Calculated properties

Compound, Case, Theory, Remark, Result
CH3OH* → CH3* + OH* on (CH3)3CN-precovered Mo(110) (2.9 (CH3)3CN/nm²), simulation cell of 1.75 nm² in the surface plane, rev-vdW-DF2, "this method missed its lab check on clean surfaces' barriers; a structure isn't fully relaxed; a lower path, on which other bonds change too, may exist", activation energy from the adsorbed reactant 1.20 eV; reverse activation energy relative to the separately adsorbed products 3.31 eV; E_TS relative to the gas-phase reactant 0.72 eV
dissociation of adsorbed H2O into adsorbed OH and H on the Ir(211) surface precovered with 1.6 MeCp ligands per nm², simulation cell of 1.82 nm² in the surface plane, RPBE//rev-vdW-DF2, -, activation energy from the adsorbed reactant 0.55 eV; reverse activation energy relative to the separately adsorbed products 1.23 eV